Calculations on a free-standing (-111) film of 5 cation layers cut from monoclinic (P21/c) Hf0.5Zr0.5O2 (Hf and Zr in alternate planes, with 1 HCl taken up on each face per 44 Å² cell) with r²SCAN+rVV10 (remark: not checked against measurements) yield an average bond length of surface OH bridging 2 metal atoms of 2.17 Å and an average q$_{Bader}$ of surface OH bound to 2 cations of -0.68 e.